First-principles data

crystal, system, functional, remark, stable charge with the Fermi level at the VBM of amorphous HfO2 [e], stable charge with the Fermi level at the CBM of amorphous HfO2 [e]
O vacancy with added NH near the interface of amorphous HfO2 on amorphous SiO2, 0.3 Å into the amorphous HfO2 from interface 1, TASK, one site in one model; shallow levels aren't counted; includes a wider rearrangement of the stack, 2, -2